Within r²SCAN, Tb2W2C3 (space group C2/m) is found to have a modulus of rigidity of 115 GPa and a Young's modulus E of 285 GPa.
trigonal BaMg2Sb2 (space group P-3m1) was studied in diffusion Monte Carlo on cohesion (with LDA's fixed nodes, against r2SCAN), where its DMC correction to E_coh equals -0.08 eV per atom.
Within r²SCAN, monoclinic Ho5Ir2O12 (space group C2/m) (remark: 4f moments left out; the magnetic order is undecided) is found to have a magnetic moment per atom of 0.2 Bohr magnetons per atom.
RbO2 (space group Immm) was studied in r²SCAN, where its modulus of rigidity equals 11 GPa and its Young's modulus E equals 28 GPa.
Within r²SCAN, HoMoB4 (space group Pbam) is found to have a modulus of rigidity of 202 GPa and a Young's modulus E of 467 GPa.
Within HSE06 with spin-orbit coupling, tetragonal Pd4Sb4Zr3 (space group I-42m) is found to have an offset of the lowest direct bandgap above the fundamental bandgap (HSE06 hybrid functional with spin–orbit interaction) of 0.41 eV and a HSE06 energy gap without minus with spin-orbit interaction of 0.04 eV.
Within r²SCAN, Na2AgP (space group Cmcm) is found to have an incompressibility of 35 GPa.
KGa3 (space group I-4m2) was studied in r²SCAN, where its volumetric mass density equals 4.33 g/cm³, its formation energy with respect to competing phases equals -10 meV per atom and its atomisation energy per atom equals 2.57 eV per atom.
Within HSE, tetragonal AsCdNa (space group P4/nmm) is found to have a computed energy gap of 0.4 eV.
Within r²SCAN, the (211) facet of tetragonal BaP2Si (space group I-42d) is found to have a surface energy per unit area of 0.7 J/m².
orthorhombic NScTi2 (space group Cmmm) was studied in r²SCAN, where its volumetric mass density equals 4.25 g/cm³, its formation energy with respect to competing phases equals 77 meV per atom, its atomisation energy per atom equals 5.57 eV per atom and its electronic density of states at the Fermi level N(EF) equals 0.88 per eV per atom.
Within HSE, triclinic BaKO9P3 (space group P-1) is found to have a computed energy gap of 7.5 eV.
tetragonal In2S4Te (space group I4/m) was studied in r²SCAN, where its magnetic moment per atom equals 0.0 Bohr magnetons per atom.
orthorhombic IrSiTb (space group Pnma) was studied in r²SCAN, where its volumetric mass density equals 11.69 g/cm³, its formation energy with respect to competing phases equals -14 meV per atom and its electronic density of states at the Fermi level N(EF) equals 0.36 per eV per atom.
alpha-B2O3 (space group P3121) was studied in the RPA on two polymorphs (on r2SCAN's orbitals), where its ΔE_RPA (this structure minus the other) equals 1 meV per atom.
chalcopyrite BeSnAs2 (space group I-42d) was studied in r²SCAN, where its ΔEf equals -0.3 eV per atom.